First-principles data

r2SCAN run on olivine-type Mg2SiSe4 finished: hole polaron coupling constant α = 1.5, Fröhlich α for electrons = 1.1
r2SCAN run on β-Ga2O3 (C2/m, #12) finished: hole polaron coupling constant α = 4.7, Fröhlich α for electrons = 1.2
r2SCAN run on cubic perovskite RbMgF3 finished: hole polaron coupling constant α = 10, Fröhlich α for electrons = 3.4
r2SCAN run on monoclinic GaAlO3 (C2/m) finished: hole polaron coupling constant α = 5.0, Fröhlich α for electrons = 1.5
r2SCAN run on chalcopyrite MgSiAs2 (I-42d, #122) finished: hole polaron coupling constant α = 0.23, Fröhlich α for electrons = 0.24
r2SCAN run on orthorhombic Zn2InPN4 (Pmn2_1, #31) finished: hole polaron coupling constant α = 1.5, Fröhlich α for electrons = 0.64
r2SCAN run on triclinic MgGaAlTe3Se (P1, #1) finished: hole polaron coupling constant α = 0.85, Fröhlich α for electrons = 0.54
r2SCAN run on wurtz-kesterite Cu2ZnSiS4 finished: hole polaron coupling constant α = 0.78, Fröhlich α for electrons = 0.31